Computed values

[PBEsol] In2N5Sc3 (R-3m, #166): hole mass (harmonic mean over directions) = 0.401 m_e
[SevenNet-0 (machine-learned potential)] Co3Pd4Sn4 (P3m1, #156): elastic constant C44 = 12.78 GPa, Poisson's ratio (Hill average) = 0.430, longitudinal speed of sound in a polycrystal = 3.983 km/s, transverse speed of sound in a polycrystal = 1.399 km/s, elastic Debye temperature = 185.3 K
[PBE] AgCuN2O4 (Cm, #8) (remark: doubtful): hole mass (harmonic mean over directions) = 8.587 m_e
[GFN1-xTB (tight binding)] GeN4Si2 (P2_1/m, #11), +2.4% shear strain between [100] and [010]: electron effective mass = 0.96 m_e
[PBE] C2HfSi (P3m1, #156) (remark: doubtful): hole mass (harmonic mean over directions) = 1.308 m_e
[LDA] Sb3ScSe3Te3 (Cm, #8): computed band gap = 0.36 eV
[PET-MAD-S 1.6+D3(BJ) (machine-learned potential)] Ga4SSe2Te (P3m1, #156): volume = 24.9 Å³/atom
[PBE+U] NiO6Os2 (R-3m, #166): formation energy = -1.22 eV/atom
[LAK] CuO (P4_2/mmc, #131), +1.2% uniaxial strain along [001]: density of states within about 0.2 eV of the Fermi level = 0.548 states/eV per atom, mean Fermi velocity = 2.985 10⁵ m/s, energy relative to the unstrained cell = 1.191 meV/atom, uniaxial stress, positive in tension = 2.899 GPa
[PBEsol] MoS8W3, isolated sheet, +2% uniaxial strain in its plane, at right angles to a shortest lattice vector: energy relative to the unstrained cell = 4.710 meV/atom, uniaxial stress, positive in tension = 2.722 N/m
[r2SCAN] BaBiNaO6Ti (F-43m, #216): computed smallest direct gap = 1.255 eV
[PBE] cubic perovskite AlO3Y (Pm-3m, #221), at 2.5 GPa: hole mass (harmonic mean over directions) = 0.741 m_e
[BLYP] Cl6PbRb2 (Fm-3m, #225): computed band gap = 0.70 eV
[PBEsol] 4H diamond (C) (P63/mmc), -0.8% uniaxial strain along [0001]: lowest optical phonon at the zone centre (negative if imaginary) = 388.6 cm⁻¹, mean electronic relative permittivity = 5.842, long-wavelength refractive index (mean over directions) = 2.417, birefringence (extraordinary less ordinary index) = 0.027 [lab value: unstrained C (diamond, Fd-3m): refractive index = 2.42 (at 514.5 nm); unstrained C (graphite, P63/mmc): size of the birefringence = 0.5 (single crystal); unstrained C (tetrahedrally coordinated): electronic permittivity = 5.66]
[PBEsol] TaNb2V3N6 (Pm), -3% uniaxial strain along [010], other dimensions held: mean distance to the nearest neighbour = 2.081 Å, shortest distance from Nb to its first shell of neighbours = 2.094 Å, longest distance from Nb to its first shell of neighbours = 2.224 Å
[PBEsol] MnTe (P63/mmc), +1% uniaxial strain along [11-20] (remark: not the ground state; doubtful): density of states within about 0.2 eV of the Fermi level = 1.007 states/eV per atom, mean Fermi velocity = 3.369 10⁵ m/s, spin polarisation near the Fermi level = -35.84 %